Crystal  System  Functional  Remark  ⟨ε_∞⟩
HfO₂ in the monoclinic P21/c phase with cation-site fractions of 6.25% La and 3.12% Ce and a compensating O-site vacancy fraction of 1.56%  zero stress, one Hf₂₉La₂CeO₆₃ special quasirandom structure (SQS)  HSE06  not checked against measurements  4.29
cation–anion co-doped tetragonal ZrO₂ (P42/nmc) with Sc on 6.25% of cation sites and F on 3.12% of anion sites  zero stress, one Zr₃₀Sc₂O₆₂F₂ special quasirandom structure (SQS)  r2SCAN  not checked against measurements  4.97
HfO₂ in the monoclinic P21/c phase with cation-site fractions of 12.5% Gd and 6.25% Ge and a compensating O-site vacancy fraction of 3.12%  zero stress, one Hf₂₆Gd₄Ge₂O₆₂ special quasirandom structure (SQS)  r²SCAN+rVV10  not checked against measurements; a more distorted form of the stress-free monoclinic phase is lower  4.44
tetragonal P42/nmc ZrO₂  epitaxially strained to the (011) plane of the polar phase at -1% biaxial strain, in its own lowest-energy orientation  r2SCAN  not checked against measurements  5.07
polar orthorhombic (Pca21) HfO2 with Gd on 6.25% of the cation sites, Ce on 3.12% of the cation sites and compensating vacancies on 1.56% of the O sites  stress-free, one quasi-random Hf29Gd2CeO63 cell  HSE06  not checked against measurements  4.41
monoclinic HfO₂ (P21/c), 12.5% Ce on cation sites, with adjacent dopant planes stacked along the polar phase's c axis  Hf₂₈Ce₄O₆₄ supercell, zero stress  LDA  not checked against measurements  5.31
polar orthorhombic (Pca21) HfO₂ with La on 18.8% of the cation sites and compensating vacancies on 4.69% of the O sites  zero stress, one Hf₂₆La₆O₆₁ special quasirandom structure (SQS)  r2SCAN  not checked against measurements; the polar phase is strongly distorted  4.60
monoclinic (P21/c) Hf0.5Zr0.5O2 with Gd on 6.25% of the cation sites, Ce on 3.12% of the cation sites and compensating vacancies on 1.56% of the O sites  stress-free, one quasi-random Zr15Hf14Gd2CeO63 cell  PBEsol  not checked against measurements  5.13